compound  space group  system  method  remark  result
Ba4CoTaO8  Cmmm  K substituting for Ba (site 2 of 2), 1 in 12  PBE0  doubtful: the run may have ended in a false, metastable or unconverged electronic or spin state  net spin magnetisation per cell 7 μB; largest local spin magnetic moment μ_spin 2.261 μB
MgK2GeSe4  I-42m  (100) face, 11.9 Å slab  PBEsol+D3(BJ)  -  conduction band minimum below the vacuum level 3.6 eV
o-silicon diphosphide  Pnma  isolated sheet, 1L nanosheet  r²SCAN+D3(BJ)  -  cleavage energy Ecl 0.4 J/m^2
Rh2RuZr3  P4/mmm  palladium on the ruthenium site, 1 in every 4 substituted  HSEsol  -  density of states N(E) averaged over approximately EF ± 0.4 eV 0.619 states/eV per atom
NbZn2Al  P4/mmm  neutral N interstitial, 32-atom cell  vdW-DF-cx  -  density of states N(E) averaged over approximately EF ± 0.4 eV 0.294 states/eV per atom
Sn2InLa6  P-62m  (10-10) face, 15.0 Å slab  DFT-LDA  -  work function Φ 2.9 eV
Rh4WMg3  I4/mmm  (100) face, 10.9 Å slab  HSE06 hybrid DFT  doubtful: it includes the strain energy of another functional's geometry  surface formation energy 2.0 J/m^2
Al9NiMo2  P1  neutral vacancy on the aluminum sublattice (site 5 of 5), calculated in a cell of 36 atoms  r2SCAN meta-GGA  -  mean radial shift ⟨Δr⟩ of the defect's first neighbours (negative if inward) -0.036 Å; largest atomic shift in the host crystal 0.135 Å
CoLa  P6_3/mmc  neutral vacancy on the lanthanum sublattice, calculated in a cell of 32 atoms  DFT (PBEsol)  -  density of states N(E) averaged over approximately EF ± 0.4 eV 0.791 states/eV per atom; near-EF spin polarization -8.21 %; largest local spin magnetic moment μ_spin 0.744 μB
SnW2TeS3Se2  -  isolated sheet  DFT (PBEsol)  doubtful  work function Φ 4.8 eV
Y8Pt3PSe4  R-3m  neutral Se vacancy (site 2 of 2), 32-atom cell, from the pure elements  r²SCAN+SOC  doubtful: it includes the strain energy of another functional's geometry  defect formation energy 4.6 eV
Al3Ti2  Fmmm  -  MACE-MPA-0 (machine-learned potential)  -  volume per atom 16 Å3/atom
ZnLa8  I4/mmm  (110) face, 7.5 Å slab  HSE06 hybrid DFT  doubtful: it includes the strain energy of another functional's geometry  surface formation energy 0.7 J/m^2
ordered Ta0.5Nb1.5MnRu3  I4mm  -  r2SCAN meta-GGA  -  density of states N(E) averaged over approximately EF ± 0.4 eV 0.506 states/eV per atom; near-EF spin polarization 9.54 %; largest local spin magnetic moment μ_spin 3.999 μB; mixing energy relative to Ta2MnRu3 and Nb2MnRu3 in the P4/mmm structure 0.038 meV/atom
RhVNb2  P4_2/mmc  zirconium on the vanadium site, 1 in every 8 substituted  r²SCAN+SOC  -  density of states N(E) averaged over approximately EF ± 0.4 eV 0.880 states/eV per atom
Zn4Ag4Au5  I4/m  (110) face, 14.2 Å slab  r2SCAN meta-GGA  -  calculated bandgap 0.0 eV
Nb2Ti2CN3  P4mm  (110) face, 6.5 Å slab  N12  -  work function Φ 2.8 eV
Mg3BeS4  I-42m  -  r2SCAN meta-GGA  -  hole effective mass mh* harmonically averaged over directions 0.677 mₑ
GaB4P4Sb  Imm2  -  optB88-vdW  -  density of states N(E) averaged over approximately EF ± 0.4 eV 0.030 states/eV per atom
GaAu  Pnma  (110) face, 6.2 Å slab  SG4  -  density of states N(E) averaged over approximately EF ± 0.2 eV 0.280 states/eV per atom
Ti4C2O  C2/m  (001) face, 9.2 Å slab  optB88-vdW  -  calculated bandgap 0.0 eV
ZnPt2Sc  I-4m2  neutral scandium antisite on the platinum site (site 2 of 2), 36-atom supercell, elemental reference states  PET-MAD-S 1.6 (machine-learned potential)  -  defect formation energy 0.4 eV
Hf2Ge  P-62m  neutral vacancy on the hafnium sublattice (11-fold site), Ge-rich case, periodic cell with 27 atoms  HSE06 hybrid DFT  doubtful: it includes the strain energy of another functional's geometry  defect formation energy 2.9 eV
NiAgCu2Al6  P3m1  (11-20) surface, 4.1 Å film  r2SCAN meta-GGA  -  work function Φ 4.6 eV
AgSb2Te4  R-3m  sheet, 2 layers  optB88-vdW  -  density of states N(E) averaged over approximately EF ± 0.2 eV 0.578 states/eV per atom
zinc tungstate  -  (001)-oriented film, t_film ≈ 8 Å, surface ∥ parent {101}_tet  HSE06 hybrid DFT  -  E_vac − E_VBM 8.2 eV
Ca2MnTaO6  P21/m  -  r2SCAN meta-GGA  -  net spin moment 0.4 μ_B/atom
Cu2NiCo  R3m  -  optB88-vdW  -  density of states N(E) averaged over approximately EF ± 0.4 eV 0.877 states/eV per atom; near-EF spin polarization -56.44 %; largest local spin magnetic moment μ_spin 1.567 μB
RbKAsOF5  Imm2  -  SevenNet-l3i5 (machine-learned potential)  -  compression modulus 15 GPa
InAgRbCl6  C2  (100) face, 6.9 Å slab  DFT-LDA  -  work function Φ 6.8 eV
Au4Nb  -  (0001)-oriented film, ~12 Å slab cut parallel to {111} of the cubic parent structure, with Hg occupying the outermost Au sites  DFT (PBEsol)  -  work function Φ 4.4 eV
BiSbGa2O6  Cm  -  HSE06 hybrid DFT  -  mean nearest-neighbour (NN) distance of bismuth for a coordination number of 5 2.347 Å; mean nearest-neighbour (NN) distance of antimony for a coordination number of 5 2.274 Å